compound, space group, case, functional, remark, result
CSi3, "R3m, #160", "arsenic at the silicon position (next to 3 C), 1 in every 21 substituted", GFN1-xTB (tight binding), -, average DOS within approximately ±0.4 eV of the Fermi level 0.180 states/eV per atom
Cd5AgIn2, "I4/mmm, #139", -, DFT (r2SCAN), -, average DOS within approximately ±0.4 eV of the Fermi level 0.329 states/eV per atom
B5N3As2, "R3m, #160", -, AM05, -, average DOS within approximately ±0.4 eV of the Fermi level 0.082 states/eV per atom
Cu2In2HfSnO8, "Imm2, #44", -, vdW-DF-cx, -, average DOS within approximately ±0.4 eV of the Fermi level 0.312 states/eV per atom; spin polarization P close to the Fermi level -29.80 %; max. atomic spin moment ms 0.145 Bohr magnetons
Au3In, "Pmmn, #59", "tin at the indium position, x_Sn = 25%", revPBE, -, average DOS within approximately ±0.4 eV of the Fermi level 0.336 states/eV per atom
NiIr, P4/mmm, -, DFT (r2SCAN), -, average DOS within approximately ±0.4 eV of the Fermi level 1.203 states/eV per atom
Pt2GeSi, "Pm, #6", "antimony at the germanium position (site 3 of 4), x_Sb = 25%", DFT (LDA), -, average DOS within approximately ±0.4 eV of the Fermi level 0.308 states/eV per atom
PtSeTe, "P3m1, #156", "antimony at the tellurium position, x_Sb = 25%", DFT-PBEsol, -, average DOS within approximately ±0.4 eV of the Fermi level 0.275 states/eV per atom
Sn2Si4CGe5, P1, -, DFT (r2SCAN), -, average DOS within approximately ±0.4 eV of the Fermi level 0.110 states/eV per atom
IrPd2NiGe2, P4/nmm, "In substituting for Pd (9-fold site), 25% In", LDA (VWN), -, average DOS within approximately ±0.4 eV of the Fermi level 0.353 states/eV per atom
Ge3Sn, "P3m1, #156", "arsenic at the germanium position (next to 1 Ge and 3 Sn), 1 in every 27 substituted", DFT-PBE, -, average DOS within approximately ±0.4 eV of the Fermi level 0.156 states/eV per atom
LaYB4C4, P4/m, -, DFT-PBE, -, average DOS within approximately ±0.4 eV of the Fermi level 0.189 states/eV per atom; G_Hill 113.6 GPa; VRH-averaged elastic modulus E 277.9 GPa; largest normal-mode wavenumber at the simulation cell's Brillouin-zone center 1298 cm^-1; polycrystalline Poisson's ratio ν (Hill average) 0.223; longitudinal wave speed cL in a polycrystal 8.137 km s⁻¹
Ru3CoAl6, "P3m1, #156", -, DFT-PBEsol, -, average DOS within approximately ±0.4 eV of the Fermi level 0.560 states/eV per atom
Si5C, I-4m2, "neutral Si vacancy (site 2 of 3), 54-atom cell", r²SCAN+D4, -, average DOS within approximately ±0.4 eV of the Fermi level 0.075 states/eV per atom
Ti2CuAl, "P4/mmm, #123", -, DFT (r2SCAN), -, average DOS within approximately ±0.4 eV of the Fermi level 0.932 states/eV per atom
La4Sb3, I-43d, -, DFT-PBE, doubtful, average DOS within approximately ±0.4 eV of the Fermi level 0.953 states/eV per atom
TiTaAl4, "Imma, #74", -, DFT-PBE, -, average DOS within approximately ±0.4 eV of the Fermi level 0.466 states/eV per atom
MgZn2Si2GeP6, "Cm, #8", -, PBE+D3(BJ), "doubtful: the average over energy may be far from the value at the Fermi level itself, and can even change the other way", average DOS within approximately ±0.4 eV of the Fermi level 0.199 states/eV per atom
Cd2SnSSe2, P3m1, "Ga substituting for Cd (next to 6 Se), 25% Ga", PW91, -, average DOS within approximately ±0.4 eV of the Fermi level 0.205 states/eV per atom
hcp elemental ruthenium, -, "neutral hydrogen interstitial, 36 atoms/cell", rev-vdW-DF2, -, average DOS within approximately ±0.4 eV of the Fermi level 0.761 states/eV per atom
ScTaH2, "Pmmm, #47", biaxially strained by -0.75% in the (001) plane (tetragonal {001}), DFT-PBEsol, -, average DOS within approximately ±0.4 eV of the Fermi level 0.389 states/eV per atom
Co4NiSi10, "R-3m, #166", "tin at the silicon position (site 5 of 5), x_Sn = 10%", DFT-PBEsol, -, average DOS within approximately ±0.4 eV of the Fermi level 0.304 states/eV per atom
CaCu5-type lanthanum pentanickel, "P6/mmm, #191", -, DFT-PBE, -, average DOS within approximately ±0.4 eV of the Fermi level 1.110 states/eV per atom; spin polarization P close to the Fermi level -32.88 %; max. atomic spin moment ms 0.342 Bohr magnetons
Li2CdPb, "Fm-3m, #225", -, DFT-PBEsol, doubtful, average DOS within approximately ±0.4 eV of the Fermi level 0.270 states/eV per atom